Calculated properties

Compound & Symmetry & Case & Method & Remark & Result \\
\hline
tantalum (Ta) & Im-3m, #229 & Ar_i diffusion, exposed to argon at 1 bar, assuming the solute remains dilute and no compound precipitates & r²SCAN + harmonic transition-state theory & not checked against measurements & log10 of the permeability in atoms/(m s) (100 °C) -110.4; log10 of the permeability in atoms/(m s) (400 °C) -54.4; log10 of the permeability in atoms/(m s) (800 °C) -28.4 \\
MgZnSe2 & P-4m2 & In on Mg's site, an ordered alloy & HSE06 & a lower state may be missing; a further charge may be stable; this method missed its lab check & highest stable charge 1 e; lowest stable charge 0.00 e \\
corundum (aluminum oxide) & - & Cl-on-O substitution adjacent to a Ge-on-Al substitution, net charge -2 e & r2SCAN & such values missed their lab check & initial-state O 1s binding-energy shift from the perfect crystal (one atom 2.1 Å from the defect's centre, the lower in value of 2 sorts there) -1.38 eV; initial-state O 1s binding-energy shift from the perfect crystal (one atom 2.1 Å from the defect's centre, the higher in value of 2 sorts there) -1.16 eV; initial-state O 1s binding-energy shift from the perfect crystal (one atom 2.5 Å from the defect's centre, the lower in value of 2 sorts there) -1.91 eV; initial-state O 1s binding-energy shift from the perfect crystal (one atom 2.5 Å from the defect's centre, the higher in value of 2 sorts there) -1.73 eV; initial-state O 1s binding-energy shift from the perfect crystal (one atom 2.7 Å from the defect's centre) -0.57 eV; initial-state O 1s binding-energy shift from the perfect crystal (one atom 3.1 Å from the defect's centre) -1.50 eV \\
bixbyite In2O3 & Ia-3 & N on O's site, net spin 2 μB at charge +3 and 1 μB at charge +2 & HSE06 & - & transition level above valence band (+3/+2) 1.27 eV; transition level below conduction band (+3/+2) 1.34 eV \\
amorphous gallium zinc oxide with an atomic Ga:Zn ratio of 1:5 & - & O atom (bonded to 1 Ga and 2 Zn; 3.79 Å from the defect) at interstitial H (charge -1; as a hydroxyl; nearest metals Ga at 2.2 Å, Ga at 2.5 Å, Zn at 2.6 Å, Zn at 2.6 Å and Zn at 2.9 Å) & LAK on r²SCAN geometries & such values missed their lab check; a learned potential made the glass; it may ionize in a larger cell; metals trap two of the electrons, and in HSE06 such forms are almost never as stable as charge +1 & quadrupole coupling C_Q of ¹⁷O -4.56 MHz \\
In-Ga-Zn oxide (amorphous, 5:1:3 metal atomic ratio) & - & Ga atom (bonded to 4 O; 2.49 Å from the defect) at interstitial H (charge +1; as a hydroxyl; nearest metals Ga at 2.5 Å, In at 2.6 Å, In at 2.6 Å, In at 2.9 Å and In at 3.1 Å) & r2SCAN & not checked against measurements; a learned potential made the glass; without the cell's charged background, about 0.2 eV higher per unit of positive charge; with the core hole its sign may differ & initial-state Ga 1s binding-energy shift (relative to its element's mean in the defect-free film) 0.34 eV; initial-state Ga 1s binding-energy shift (relative to the same atom without the defect) 0.19 eV \\
surface-hydroxylated m-HfO2(001) (7.6 OH_br/nm²) & - & F atom (in ClF2; bonded to Cl) of reacted ClF3 (split into ClF2 (on Hf and O) and F (on Hf)), surface coverage 0.95 nm⁻² & HSE06 ΔSCF on r²SCAN+rVV10 geometries & not checked against measurements; other products may be lower; less sure, as electrons probably drifted into a level that the hole pulls down & core-level F 1s binding-energy shift (relative to F bonded to Cl in gaseous ClF3, a mean over 3 such atoms) -1.66 eV \\
gas-phase dissociation SbCl3(py)⁺ → SbCl2(py) + Cl⁺ & - & py: pyridine & ωB97M-V//ωB97X-D3(BJ) & not checked against measurements & dissociation energy at 0 K 7.80 eV \\